r2SCAN+rVV10 predicts that a bilayer of GaSe-type GaInTe2 (Te-In-Ga-Te from the bottom) on GaSe-type GaInTe2 (Te-Ga-In-Te from the bottom) midway between AbbA BaaB and AbbA CbbC stacking (stacking written from the bottom layer up, anion sites capitalized) (remark: not checked against measurements) has a ΔE relative to AbbA BaaB stacking of 20.27 meV per unit cell and a perpendicular distance between facing atomic planes of neighbouring layers of 3.584 angstrom.

HSE06-D3(BJ) on r2SCAN+rVV10 geometries predicts that the antiparallel AbbA CbbC stacking of bilayer GaSe-prototype InS (stacking written from the bottom layer up, anion sites capitalized) (remark: not checked against measurements; sensitive to the layer spacing, which this method didn't relax) has a ΔE relative to AbbA BaaB stacking of -1.69 meV per unit cell.

optB86b-vdW predicts that a bilayer of GaSe-type In2SSe (S-In-In-Se from the bottom) in AbbA CbbC stacking (stacking written from the bottom layer up, anion sites capitalized) (remark: not checked against measurements; sensitive to the choice of valence shells) has a ΔE relative to AbbA BaaB stacking of -5.46 meV per unit cell and a perpendicular distance between facing atomic planes of neighbouring layers of 2.930 angstrom.